{"formula": "InGaAsSb", "sg": "R3m", "case": "ε_biax = -3% in the (0001) plane", "xc": "PBE", "out-of-plane strain ε_⊥ for the (0001) orientation [%]": 1.817}
{"formula": "ScPb₂TaO₆", "sg": "Imm2", "case": "ordered Pmm2 structure with 100% unlike-atom pairs", "xc": "PBEsol", "ρ [g/cc]": 9.004, "avg. NN distance r_NN [Å]": 2.064, "unit-cell parameter a [Å]": 5.758, "unit-cell edge length b [Å]": 8.094, "c-axis lattice parameter [Å]": 5.828}
{"formula": "TiNiSi", "sg": "P-62m", "xc": "PET-OMat-S (machine-learned potential)", "lowest optical-branch frequency at the BZ center (negative for an imaginary mode) [cm-1]": 129.6}
{"formula": "Ga₅NAs₄", "sg": "R3m", "xc": "PET-OMat-S (machine-learned potential)", "K_0 [GPa]": 66}